Calculated properties

Q: What does r2SCAN + spin-orbit coupling give for hcp rhenium (r2SCAN-relaxed structure) (remark: the lattice has imaginary phonons at 295 K in one or more functionals)?
A: The Fermi velocity averaged over the Fermi surface is 6.38 ×10⁵ m/s.

Task: estimate the r²SCAN result for Cu2HgSnTe4 [I-42m] (r2SCAN structure) (remark: without dispersion, so weakly bound layers or chains may lie too far apart; its Fermi surface is small, so slight doping could change this greatly; it has a gap, or nearly one, in some functional, so may be no metal).
Answer: Fermi velocity averaged over the Fermi surface 3.48 ×10⁵ m/s

Task: estimate the HSE result for D024 HfPd3 [P63/mmc] (r2SCAN structure).
Answer: Fermi velocity averaged over the Fermi surface 7.31 ×10⁵ m/s

Task: estimate the LAK result for Rb$_{2}$Zn$_{5}$Sb$_{4}$ (rubidium zinc antimonide) [Cmcm] (r2SCAN-optimized geometry with lattice parameters b < a < c) (remark: without dispersion, so weakly bound layers or chains may lie too far apart; its Fermi surface is small, so slight doping could change this greatly; it has a gap, or nearly one, in some functional, so may be no metal).
Answer: Fermi velocity averaged over the Fermi surface 4.05 ×10⁵ m/s

Q: What does HSE give for Hf$_{2}$Ge (hafnium germanide) [I4/mcm] (r2SCAN-relaxed structure)?
A: The Fermi velocity averaged over the Fermi surface is 6.54 ×10⁵ m/s.

Q: What does LAK give for Pd5CdAs [P4/mmm] (r2SCAN structure)?
A: The Fermi velocity averaged over the Fermi surface is 7.52 ×10⁵ m/s.

Task: estimate the r²SCAN result for A15 Mo$_{3}$Pt (r2SCAN-relaxed structure) (remark: the lattice has imaginary phonons at 295 K in one or more functionals).
Answer: Fermi velocity averaged over the Fermi surface 4.44 ×10⁵ m/s

Q: What does GGA-PBEsol give for NbRhP (niobium rhodium phosphide) [Pnma] (r2SCAN-optimized geometry with lattice parameters b < a < c)?
A: The Fermi velocity averaged over the Fermi surface is 2.88 ×10⁵ m/s.

Task: estimate the GGA-PBEsol result for Ir$_{3}$Sn$_{7}$ intermetallic [Im$\bar{3}$m] (r2SCAN-relaxed structure).
Answer: Fermi velocity averaged over the Fermi surface 3.73 ×10⁵ m/s

Q: What does r²SCAN give for LaPd$_{2}$Si$_{2}$ (lanthanum palladium silicide) [I4/mmm] (r2SCAN-relaxed structure)?
A: The Fermi velocity averaged over the Fermi surface is 6.78 ×10⁵ m/s.

Task: estimate the GGA-PBEsol result for YZnGa intermetallic [P6$_{3}$/mmc] (r2SCAN-relaxed structure).
Answer: Fermi velocity averaged over the Fermi surface 5.62 ×10⁵ m/s

Task: estimate the r²SCAN result for SrCdGe (strontium cadmium germanide) [Pnma] (r2SCAN-optimized geometry with lattice parameters b < a < c) (remark: its Fermi surface is small, so slight doping could change this greatly).
Answer: Fermi velocity averaged over the Fermi surface 3.88 ×10⁵ m/s

Task: estimate the HSE result for ScPtSi (scandium platinum silicide) [Pnma] (r2SCAN-optimized geometry with lattice parameters b < a < c).
Answer: Fermi velocity averaged over the Fermi surface 6.43 ×10⁵ m/s

Task: estimate the HSE result for Li2CuP [P63/mmc] (r2SCAN structure).
Answer: Fermi velocity averaged over the Fermi surface 5.46 ×10⁵ m/s

Task: estimate the r2SCAN + spin-orbit coupling result for LaRh$_{3}$ intermetallic [R$\bar{3}$m] (r2SCAN-relaxed structure).
Answer: Fermi velocity averaged over the Fermi surface 3.14 ×10⁵ m/s

Q: What does HSE give for LaOs$_{4}$B$_{4}$ (lanthanum osmium boride) [P4$_{2}$/n] (r2SCAN-relaxed structure)?
A: The Fermi velocity averaged over the Fermi surface is 2.55 ×10⁵ m/s.

Q: What does LAK give for YGe$_{3}$ (yttrium germanide) [Cmcm] (structure optimized with r2SCAN, axes chosen so that b > a > c)?
A: The Fermi velocity averaged over the Fermi surface is 9.16 ×10⁵ m/s.

Q: What does r2SCAN + spin-orbit coupling give for Nb$_{4}$CuSi (niobium copper silicide) [P4/mcc] (r2SCAN-relaxed structure)?
A: The Fermi velocity averaged over the Fermi surface is 2.86 ×10⁵ m/s.

Q: What does HSE give for Nb$_{5}$GaSn$_{2}$ intermetallic [I4/mcm] (r2SCAN-relaxed structure)?
A: The Fermi velocity averaged over the Fermi surface is 4.44 ×10⁵ m/s.

Task: estimate the GGA-PBEsol result for LaMgRh intermetallic [Pnma] (r2SCAN-optimized geometry with lattice parameters b < a < c).
Answer: Fermi velocity averaged over the Fermi surface 3.32 ×10⁵ m/s

Q: What does HSE give for Li$_{3}$Pb intermetallic [Fm$\bar{3}$m] (r2SCAN-relaxed structure)?
A: The Fermi velocity averaged over the Fermi surface is 9.71 ×10⁵ m/s.

Task: estimate the LAK result for delta′-niobium nitride [P6$_{3}$/mmc] (r2SCAN-relaxed structure).
Answer: Fermi velocity averaged over the Fermi surface 4.83 ×10⁵ m/s

Q: What does r²SCAN give for CaIn intermetallic [Pm$\bar{3}$m] (r2SCAN-relaxed structure) (remark: the lattice has imaginary phonons at 295 K in one or more functionals)?
A: The Fermi velocity averaged over the Fermi surface is 10.4 ×10⁵ m/s.

Q: What does HSE give for C54 titanium disilicide (r2SCAN-relaxed structure, a < b < c)?
A: The Fermi velocity averaged over the Fermi surface is 8.23 ×10⁵ m/s.